Simulation summary

ClF3 on unpassivated RuAl(110) (coverage 1.00 per nm², reacted: split into Cl (on Al and Ru), F (on Al and Ru) and 2 × F (on Al), 3 Cl-F bonds opened) was studied in rev-vdW-DF2, where its shortest F(adsorbate)-Al(surface) bond length equals 1.76 Å.